| Formula | Symmetry | System | Theory | Remark | Result |
|---|---|---|---|---|---|
| bare W(110) vs. methylated a-SiO2 as a SiOCH model (2.8 nm⁻² Si-CH3, 1.4 nm⁻² OH) | - | initial uptake of pentakis(dimethylamido)tantalum after the inhibitor (dimethylamino)trimethylsilane (100 Pa; a layer with a one-molecule gap in each cell wherever it stays, which leaves SiOCH with none), precursor at 10 Pa | transition-state theory on optB88-vdW//r2SCAN+rVV10 (no better than guessing on published processes) | r2SCAN+rVV10 missed its lab check on sticking probabilities; first steps on ideal surfaces, not a film's selectivity; one patch of a glass that a learned potential made; the limits are for a further step that takes 1 s or no time; the slab may have a lower form; this approach missed its lab check on selectivity; uptake on W(110) is rough | lower limit of log_10[R_uptake(W(110))/R_uptake(SiOCH)] at 150 °C -8.2; lower limit of log_10[R_uptake(W(110))/R_uptake(SiOCH)] at 250 °C -10.9; lower limit of log_10[R_uptake(W(110))/R_uptake(SiOCH)] at 350 °C -12.6; upper bound on log10 of the uptake-rate ratio, W(110) to SiOCH, at 150 °C 0.0; upper bound on log10 of the uptake-rate ratio, W(110) to SiOCH, at 250 °C -5.9; upper bound on log10 of the uptake-rate ratio, W(110) to SiOCH, at 350 °C -6.6 |
| cation-codoped polar orthorhombic ZrO2 containing In (12.5% of cation sites) and Nb (12.5% of cation sites) | - | stress-free, one quasi-random Zr24In4Nb4O64 cell, single domain, axis 1 the long one and 3 along the polarization as counted from fluorite | r2SCAN+rVV10 | not checked against measurements | piezoelectric charge coefficient (d33) -2.9 pm/V; piezoelectric charge coefficient (d31) -7.1 pm/V; piezoelectric charge coefficient (d32) -2.7 pm/V; piezoelectric charge coefficient (d15) -5.0 pm/V; piezoelectric charge coefficient (d24) 8.9 pm/V; effective piezoelectric coefficient d33,f of a clamped film along c -5.45 pm/V |
| amorphous Ta54C36N10 | - | melt-quenched | DFT (PBEsol) | some light atoms bonded to each other; one sample is partly crystalline; a learned potential made the glass | N-to-closest-N separation (typ.) 2.94 Å; representative nearest-C distance for N atoms 2.78 Å; representative nearest-Ta distance for N atoms 2.07 Å; C-to-closest-C separation (typ.) 2.83 Å; representative nearest-Ta distance for C atoms 2.11 Å; Ta-to-closest-Ta separation (typ.) 2.85 Å |
| CSi | P6_3mc | 4H polytype, in tension along [2-1-10], other stresses relaxed | RPBE | the same calculation in r2SCAN missed its lab check | ideal strength in tension (first peak of the true stress vs. strain curve) 53.5 GPa |
| beta-N4Si3 | - | Ge–vacancy defect pair (Ge_{Si}–V_{Si}), charge -1, spin 1/2, about C1 symmetry, nucleus: N with 3 Si at 1.73 to 1.75 Å, 2.84 Å from the atom with the most spin | PBEsol on HSE06 geometries | - | ¹⁴N isotropic hyperfine coupling constant 2.35 MHz; ¹⁴N dipolar HFCC A_dip (A∥ = A_iso + 2A_dip) 1.63 MHz; CQ(¹⁴N) -1.71 MHz; net spin within the atom's Voronoi cell 0.030 electrons |
| isolated neutral Ni–Ge diatomic system | - | lowest electronic state found, the interaction energy over the bare nuclei's repulsion | scalar-relativistic r2SCAN | not checked against measurements | screening function at r = 0.25 Å 0.180; screening function at r = 0.3 Å 0.141; screening function at r = 0.35 Å 0.111; screening function at r = 0.4 Å 0.0856; screening function at r = 0.45 Å 0.0669; screening function at r = 0.5 Å 0.0535 |
| isolated Mn adatom at a close-packed step edge of Cu(100) | - | - | r2SCAN+rVV10 | - | ΔE(terrace → step foot) -0.525 eV |
| low-density amorphous InGaZnO4 (5.24 g/cm³) | - | Zn atom (neighbours O at 1.91, 1.94 and 1.95 Å; nearest metal Ga at 3.02 Å; 3.47 Å from the defect) at interstitial H (charge +1; as a hydroxyl; nearest metals Zn at 2.6 Å, Zn at 2.6 Å, In at 2.8 Å, In at 2.9 Å and Ga at 3.2 Å) | r2SCAN ΔSCF | not checked against measurements; a learned potential made the glass; without the cell's charged background, about 0.2 eV higher per unit of positive charge | Zn 2p binding energy relative to the average for zinc in the defect-free film 0.66 eV |
| fluorite-type CoSi2 | - | B–vacancy defect pair (B_{Si}–V_{Si}), in the lowest form on its migration path | DFT (PBEsol) | a rival form or path lies close; not checked against measurements | Ω_rel -13.1 Å³ |
| a-InGaZnO (In:Ga:Zn = 3:1:1) | - | In atom (bonded to 6 O; 3.98 Å from the defect) at an O vacancy holding one H (charge +1; as H on metal; the missing O was bonded to 1 In and 3 Zn; nearest metals In at 2.0 Å, Zn at 2.1 Å, Zn at 2.2 Å, Zn at 2.7 Å and Zn at 3.2 Å) | r2SCAN meta-GGA | not checked against measurements; a learned potential made the glass; without the cell's charged background, about 0.2 eV higher per unit of positive charge; with the core hole its sign may differ | initial-state In 1s core-level binding energy shift relative to the In average in the defect-free film -0.25 eV; change in the atom's initial-state In 1s binding energy on introducing the defect -0.01 eV |
| SiO2 on the {0001} faces of 4H-SiC | - | model's 8 Si atoms bonded to three O and one C in the amorphous SiO2 in a stack | PBEsol on HSE06 geometries | atoms' shifts narrowly missed their lab check; one small model of the interface; the frozen core made Si's shifts 12% too large in test molecules; includes this model's interface dipole | mean initial-state Si 2p binding-energy shift (relative to the mean line inside the 4H-SiC) 0.76 eV; lowest initial-state Si 2p binding-energy shift (relative to the mean line inside the 4H-SiC) 0.38 eV; highest initial-state Si 2p binding-energy shift (relative to the mean line inside the 4H-SiC) 1.00 eV |
| amorphous Al2O3 sandwiched between W(110) electrodes with 6.2 additional O atoms/nm² | - | W atom (bonded to 2 O at 2.15 to 2.18 Å and 9 W at 2.63 to 3.14 Å; in the electrode's outer plane) in a stack | r2SCAN ΔSCF | atoms' shifts narrowly missed their lab check; one small model of the interface; the stack has a lower, rebuilt form | XPS binding energy of W 4f7/2 with respect to the Fermi level, calibrated to a single experimental line 31.23 eV; EB(W 4f) − mean EB(W 4f, electrode interior) 0.11 eV |
| monoclinic O2Zr | - | interstitial N atom, charge +1, C1 symmetry, local vibrational mode: the only one | r2SCAN meta-GGA | its lab check passed, but had no case like this | Δω_harm (¹⁴N → ¹⁵N at the defect N) -15.3 cm^-1; ¹⁶O → ¹⁸O isotope shift of the harmonic frequency for an O atom 1.45 Å from the defect N atom -14.8 cm^-1 |
| exchange reaction In(CH3)3(g) + AlH3(g) → InH(CH3)2(g) + AlH2(CH3)(g) | - | - | ωB97X-D3(BJ) | - | molar reaction entropy ΔrS at T = 298 K and p = 1 bar 13.5 J/(mol K); ΔZPE_rxn 0.8 kJ/mol |
| MgO | Fm-3m | Be on Mg's site, neutral, Be relaxed off the site, 1e20 defects/cm³ | PBEsol (partly with r2SCAN force constants) + T-matrix and Boltzmann transport | the same calculation in r2SCAN missed its lab check | lattice contribution to the thermal conductivity at 200 K 64.8 W/mK; lattice contribution to the thermal conductivity at 400 K 32.7 W/mK; lattice contribution to the thermal conductivity at 600 K 21.5 W/mK |
| an uncharged 180° domain wall in an NbOI2-type monolayer of NbOCl2 | - | started within a pair of chains, two walls per 4 cells | r2SCAN+rVV10 | not checked against measurements; the wall may be at a saddle, and functionals differ widely | σDW (negative if stripe domains are more stable) 1.05 meV/Å; wall width (from the steepest gradient between rows) 3.0 Å; maximum polar displacement between domain walls normalized to the single-domain value 1 |
| monoclinic HfO2 | - | C–C defect pair (C_{O}–C_{O}), charge -1, spin 1/2, on the O site with 4 Hf at a mean 2.20 Å and the O site with 3 Hf at a mean 2.08 Å, about C1 symmetry, nucleus: Hf with 6 O at 2.07 to 2.27 Å and 1 C at 2.35 Å, 3.7 Å from the atom with the most spin | DD-PBE0 on HSE06 geometries | hardly checked against measurements for such a metal; the orbital term is left out, and may be large; the isotropic part lacks core polarization | Hf-177 isotropic HFCC 21.1 MHz; b(¹⁷⁷Hf) in A∥ = a + 2b 4.27 MHz |
| Ga2O3 in the amorphous state | - | Ga atom (neighbours O at 1.81, 1.84, 1.85 and 1.91 Å; nearest metal Ga at 3.12 Å; 2.4 Å from the defect) at interstitial H (charge +1; as a hydroxyl; nearest metals Ga at 2.3 Å, Ga at 2.4 Å, Ga at 2.4 Å, Ga at 2.8 Å and Ga at 3.0 Å) | r2SCAN meta-GGA | not checked against measurements; a learned potential made the glass; without the cell's charged background, about 0.2 eV higher per unit of positive charge; with the core hole its sign may differ | initial-state Ga 1s core-level binding energy shift relative to the Ga average in the defect-free film 0.50 eV; change in the atom's initial-state Ga 1s binding energy on introducing the defect 0.59 eV |
| α-cristobalite SiO2(101) with a single-silanol density of 4.9 nm⁻² | - | gain peak (mostly the O-H stretch of weakly hydrogen-bonded OH bonded to Si) in the infrared difference spectrum (after less before, reacting groups only, field normal to the surface, 20 cm-1 line width) of the step O-H* + SiMe2(NMe2)2 → O-SiMe(NMe2)2* + CH4, 1.6 nm² cell | r2SCAN+rVV10 | not checked against measurements; the product may have lower forms | IR intensity gain per cell, expressed as a single line of equal peak height 10 km/mol |
| unpassivated silicon (100) in the p(2×2) tilted-dimer structure | - | N atom (in C2H6N; bonded to 2 C, and to Si of the surface) of reacted SiH(NMe2)3 (split into C4H13N2Si (on Si) and C2H6N (on Si)), coverage 0.85 per nm² | PBEsol ΔSCF on r2SCAN+rVV10 geometries | not checked against measurements; other products may be lower | N 1s XPS chemical shift vs. gas-phase SiH[N(CH3)2]3 (N bonded to 2 C and Si) -0.48 eV |
| isolated neutral Si–Sr diatomic system | - | lowest electronic state found, spin-unrestricted | scalar-relativistic r2SCAN | - | number of excess majority-spin electrons at a distance of 0.5 Å 2; number of excess majority-spin electrons at a distance of 0.6 Å 0.00; number of excess majority-spin electrons at a distance of 0.7 Å 2; number of excess majority-spin electrons at a distance of 0.8 Å 4; number of excess majority-spin electrons at a distance of 0.9 Å 4; number of excess majority-spin electrons at a distance of 1 Å 0.00 |
| zinc-blende GaP | F-43m | Na migration by the interstitial mechanism, path: the lowest for long-range travel, charge +1 | HSE06 hybrid DFT | not checked against measurements | migration barrier 1.10 eV |
| clean Ru(0001) surface | - | reaction RuCp2 → C10H9Ru* + H* (by C-H scission; RuCp2 = bis(cyclopentadienyl)ruthenium) at a full inhibitor layer of acetylacetone (enol) (bound by Hacac → C5H7O2* + ½ H2; 2.5 per nm²), 1.57 nm² cell | r2SCAN+rVV10 | not checked against measurements; the inhibitors move aside, over an unknown barrier | ETS − E(separated reactants) 0.65 eV; barrier height measured from the adsorbed state 1.47 eV; increase in TS energy caused by the inhibitor, relative to the uninhibited surface, each at its best site 2.73 eV; reaction energy to the adsorbed products, relative to the separated reactants 0.28 eV |
| the fcc Rh(111) / Os2Al3-type Ru2Al3(110) junction | - | listed from the bottom up, matched at 15:3 surface cells, strained by up to 1.5%, each crystal's close-packed rows turned from the last one's by 25° | r2SCAN meta-GGA | this method missed its lab check; an idealized interface; it has moments that may be an artifact | work of adhesion between lower Rh and upper Ru2Al3 3.98 J m⁻² |